Simulation summary

Q: What does GGA-PBEsol give for Ru4Pd2Ni2Si5Ge3 (space group Cm, #8)?
A: The DOS within ~0.4 eV of EF is 0.344 states/eV per atom and the mixing enthalpy with respect to Pm Ru2PdNiGe4 and Pm Ru2PdNiSi4 is 11.48 meV/atom.

Task: estimate the GGA-PBEsol result for Ba8Sb4OH2 (space group I4/mmm, #139).
Answer: computed max. energy gap near EF 0.525 eV and computed occupied-unoccupied gap 0.525 eV

Q: What does DSH give for S substituting for C (site 1 of 2) in 4H-SiC (space group P63mc) (1 in 16)?
A: The computed max. energy gap near EF is 1.091 eV and the computed occupied-unoccupied gap is 1.091 eV.
Experiment gives undoped SiC (4H, P63mc) a band gap of 3.26 eV (below 5 K).

Task: estimate the rev-vdW-DF2+SOC result for a Co-for-Pd substitution (CoPd) (next to 2 Au and 10 Pd) in Pd7Au (space group Fm-3m, #225) (14.3% Co-doped) (remark: doubtful).
Answer: total spin moment per cell 4.019 Bohr magnetons

Task: estimate the BEEF-vdW result for the (10-10) surface of Ca6Pd2Ge (space group P-62m) (13.4 Å film).
Answer: DOS within ~0.2 eV of EF 0.822 states/eV per atom

Q: What does HSE give for a (10-10)-oriented surface of Ni7Cu2 (space group P-62m, #189) (slab thickness = 5.9 Å)?
A: The total magnetic moment per atom is 0.70 μB/atom.

Q: What does GGA-PBEsol give for a (010)-oriented surface of SrSn5Te6 (space group C2/m, #12) (slab thickness = 13.5 Å)?
A: The ionization energy is 4.69 eV.

Task: estimate the HSE12s result for the (010) surface of Mg3Zn9Al2 (space group Immm) (9.5 Å film) (remark: doubtful: it includes the strain energy of another functional's geometry).
Answer: surface formation energy 0.89 J m⁻²

Q: What does GGA-PBEsol give for SrCaAuO2Cl (space group P2/m, #10) (remark: doubtful)?
A: The conduction-band effective mass is 0.56 m₀.

Task: estimate the vdW-DF2 result for Mg substituting for Bi (next to 1 Sb and 5 Se) in Bi3SbSe3 (space group P21/m) (1 in 12) (remark: doubtful: the cells may differ in a second way, such as a distortion that only some of them made, so their differences needn't come from the stated change).
Answer: computed max. energy gap near EF 0.560 eV and computed occupied-unoccupied gap 0.000 eV

Task: estimate the GGA-PBEsol result for Hf2Zr4Sn2Ge (space group Amm2, #38).
Answer: volume 21.1 Å3/atom

Task: estimate the r²SCAN result for a film with its surfaces parallel to the (10-11) planes of silica (ca. 14 Å thick, outermost oxygen exchanged for selenium).
Answer: electron affinity χ 4.61 eV

Q: What does PBEsol+SOC give for a Co-for-Zn substitution (CoZn) in zinc oxide (space group F-43m, #216) (1 in every 16 substituted)?
A: The total spin moment per cell is 3.071 Bohr magnetons, the largest atomic spin magnetic moment is 2.495 Bohr magnetons and the maximum absolute local orbital moment is 0.168 Bohr magnetons.

Task: estimate the HLE17 result for a 2D sheet of Pb3CdSSe3 (space group Imm2, #44) (2-layer) (remark: doubtful).
Answer: ionization energy 5.74 eV

Task: estimate the SCAN result for Na5SbO5 (space group C2/m) (remark: doubtful: it includes the strain energy of another functional's geometry).
Answer: enthalpy of formation -1.76 eV/atom

Task: estimate the OFR2 result for Ga6N5Sb (space group Pm, #6).
Answer: DOS within ~0.4 eV of EF 0.113 states/eV per atom

Q: What does r²SCAN give for a neutral Mg vacancy (site 1 of 3) in Mg5Ta3N8 (space group R-3m) (32-atom cell)?
A: The average outward displacement of the defect's nearest neighbors is 0.057 Å and the largest host-atom relaxation distance is 0.265 Å.

Task: estimate the HISS+SOC result for CsRb3F8 (space group Immm, #71).
Answer: computed E_gap 0.00 eV

Task: estimate the r²SCAN result for BaNi4O8 (space group R-3m, #166).
Answer: largest atomic spin magnetic moment 1.649 Bohr magnetons

Q: What does GGA-PBEsol give for YRh2B2C (space group Fmmm, #69)?
A: The elastic Debye temperature θD is 387.6 K.

Q: What does MACE-MPA-0 (machine-learned potential) give for Sr2Pt2SiGe5 (space group Amm2, #38)?
A: The enthalpy of formation is -0.63 eV/atom.

Task: estimate the HSE result for a neutral missing Cl atom (VCl) in a sheet of TeAsCl (36-atom supercell).
Answer: computed max. energy gap near EF 1.548 eV, total spin moment per cell 1 Bohr magnetons and largest atomic spin magnetic moment 0.105 Bohr magnetons

Q: What does rev-vdW-DF2 give for WSn3S4Se4 (space group R3m, #160)?
A: The DOS within ~0.4 eV of EF is 0.440 states/eV per atom.

Task: estimate the TM result for Al2Co2Ni2CuAg (space group Cmmm, #65).
Answer: total magnetic moment per atom 0.24 μB/atom